Ga1 La2 O6 Sc1 (P4/mmm), at 5 GPa
functional: LDA
relative change in volume ΔV/V_0: -2.398 %

TlCaLaMoO6 (F-43m)
functional: PBE
computed minimum vertical band gap: 1.847 eV